Computed values

hybrid DFT (HSE06) run on Bi₂Ag₂CuFr₃ [C2/m], C2/m ordering, 33% unlike pairs (remark: doubtful: it includes the strain energy of another functional's geometry) finished: energy per atom referenced to the C2/m-ordered phase with 67% unlike pairs = -1.334 meV per atom
PET-MAD-S 1.6 (machine-learned potential) run on Sr₆AsP₂At₃ [C2/m], C2/m ordering, 33% unlike pairs finished: energy per atom referenced to the C2/m-ordered phase with 67% unlike pairs = 0.250 meV per atom